DFT-r2SCAN gives dolomite-type SrSnB2O6(0001) surface (terminated by a half-occupied layer of Sr, with BO3 beneath, from the bulk band edges) an ionization potential of 4.41 eV.